Crystal & Case & Theory & Remark & Result \\
\hline
CH$_3$CH(CH$_3$)CH(CH$_3$)CH$_3$/Ru(0001) & - & RPBE//rev-vdW-DF2 & the same calculation in rev-vdW-DF2 missed its lab check & surface binding energy of the adsorbate, E$_b$ (negative if bound) 0.47 eV; formation energy with CH$_4$(g) and H$_2$(g) as reference states 4.54 eV \\
C$_2$H$_6$/H/Si$_{0.5}$Ge$_{0.5}$(100)-(2×1) with 1 ML H, i.e. one H per surface dimer atom & molecularly adsorbed at 0.82 per nm² & RPBE-D3//r2SCAN+rVV10 & not checked against measurements; one random arrangement of the alloy & adsorption energy, negative when adsorption is favourable -0.20 eV \\
F adatom on clean m-WO$_3$(001) & 0.92 adsorbates per nm² & RPBE-D3//r2SCAN+rVV10 & not checked against measurements; a self-trapped state could be lower; the gap nearly closes, so it's sensitive to the cell and method & adsorption energy, negative when adsorption is favourable -1.40 eV; adsorption energy referenced to half a gas-phase F$_2$ molecule -0.42 eV \\
Hf(OEt)4 adsorbed on amorphous Si3N4 with 4.3 NH2 and 4.3 NH per nm² & molecularly adsorbed at 0.43 per nm² & ωB97M-V//r2SCAN+rVV10 & not checked against measurements; one small patch, and a learned potential made the glass; counts from the monomer, though the vapour can be largely dimers; the surface is metastable, as it has a lower form & adsorption energy, negative when adsorption is favourable -2.36 eV \\
HCl bound to hydroxylated monoclinic HfO$_2$($\bar{1}$11), areal OH densities: terminal 2.3/nm², bridging 2.3/nm² & molecularly adsorbed at 0.76 per nm² & rev-vdW-DF2//r2SCAN+rVV10 & not checked against measurements; at best metastable, as a reacted form is lower in r2SCAN+rVV10 & adsorption energy, negative when adsorption is favourable -0.51 eV \\
SiH$_3$I on tetragonal WSi$_2$(112) with Si termination & - & rev-vdW-DF2 & this method missed its lab check & surface binding energy of the adsorbate, E$_b$ (negative if bound) -0.49 eV; formation energy (gas-phase references: SiH$_4$, HI, H$_2$) -1.15 eV \\
1,2,4-triazole adsorbed on hydroxylated α-Al2O3(0001), with 15.3 bridging OH per nm² & molecularly adsorbed at 0.73 per nm² & rev-vdW-DF2//r2SCAN+rVV10 & not checked against measurements & adsorption energy, negative when adsorption is favourable -0.82 eV \\
Si2H6 adsorbed on hydroxylated anatase TiO2(001), with 4.7 terminal OH per nm² & coverage 0.78 per nm², intact & rev-vdW-DF2//r2SCAN+rVV10 & not checked against measurements; the real surface's reconstruction is left out; at best metastable, as a reacted form is lower in r2SCAN+rVV10 & adsorption energy, negative when adsorption is favourable -0.33 eV \\
iPrOH adsorbed on amorphous SiO2 with 4.1 Si-CH3 per nm² & molecularly adsorbed at 0.69 per nm² & r2SCAN+rVV10 & not checked against measurements; one small patch, and a learned potential made the glass & adsorption energy, negative when adsorption is favourable -0.52 eV \\
MeOH adsorbed on TiN(111), with a full layer of O in the places of the next N & molecularly adsorbed at 1.08 per nm² & r2SCAN+rVV10 & not checked against measurements; an idealized termination & adsorption energy, negative when adsorption is favourable -0.49 eV \\
AlCl3 adsorbed on bare Si(111), with adatoms and rest atoms (2×2) & adsorbed as the whole molecule, 0.65 per square nanometre & RPBE-D3//r2SCAN+rVV10 & the same calculation in r2SCAN+rVV10 missed its lab check; counts from the monomer, though the vapour can be largely dimers & adsorption energy, negative when adsorption is favourable -1.76 eV \\
Sn(NMe2)4 adsorbed on fluorinated monoclinic ZrO2(-111), with 18.0 F per nm² & molecularly adsorbed at 0.75 per nm² & ωB97M-V//r2SCAN+rVV10 & not checked against measurements; the surface is metastable, as it has a lower form; a bond of the surface opens & adsorption energy, negative when adsorption is favourable -2.23 eV \\
CO2 adsorbed on Mo(110) precovered with 10.7 CO per nm² & 1.12 nm² cell & r2SCAN+rVV10//rev-vdW-DF2 & the same calculation in rev-vdW-DF2 missed its lab check on clean surfaces & surface binding energy of the adsorbate, E$_b$ (negative if bound) -0.17 eV \\
AlF/Ir(111) & - & RPBE//rev-vdW-DF2 & the same calculation in rev-vdW-DF2 missed its lab check & surface binding energy of the adsorbate, E$_b$ (negative if bound) -3.01 eV; formation energy with Al(s), HF(g) and H$_2$(g) as reference states -2.95 eV \\
MeOH adsorbed on bare rutile SnO2(110) & coverage 0.78 per nm², intact & HSE06-D3//r2SCAN+rVV10 & depends on the slab's thickness & adsorption energy, negative when adsorption is favourable -1.81 eV \\
ZrCl4 adsorbed on bare bixbyite Y2O3(111) & coverage 0.52 per nm², intact & HSE06-D3//r2SCAN+rVV10 & not checked against measurements & adsorption energy, negative when adsorption is favourable -4.20 eV \\
HCl adsorbed on AlN(0001), with NH2 on three in four of the top Al atoms and NH3 on the rest & coverage 1.00 per nm², intact & HSE06-D3//r2SCAN+rVV10 & not checked against measurements; the slab has an unscreened polarization field; at best metastable, as a reacted form is lower in r2SCAN+rVV10 & adsorption energy, negative when adsorption is favourable -0.16 eV \\